gas-phase dissociative electron attachment e⁻ + AlMe(dmae) → Al(dmae) + CH3⁻, dmae: 2-dimethylaminoethoxo by B2GP-PLYP-D3(BJ)//ωB97X-D3(BJ) (remark: not checked against measurements) → thermodynamic threshold energy at 0 K 1.83 eV
gas-phase negative ion formation via e⁻ + MoF3(NH2) → MoF2(NH2)⁻ + F by CCSD(T)//ωB97X-D3(BJ) (remark: not checked against measurements; a ground state's spin is unsure) → thermodynamic threshold energy at 0 K 3.69 eV
gas-phase dissociative electron attachment e⁻ + ZrEtCl3 → ZrEtCl2⁻ (rearranged) + Cl by r2SCAN-D4//ωB97X-D3(BJ) (remark: not checked against measurements; a ground state's spin is unsure) → thermodynamic threshold energy at 0 K 4.19 eV
gas-phase dissociative electron attachment e⁻ + SiMe4 → SiMe3⁻ + CH3 by B2GP-PLYP-D3(BJ)//ωB97X-D3(BJ) (remark: not checked against measurements) → thermodynamic threshold energy at 0 K 3.08 eV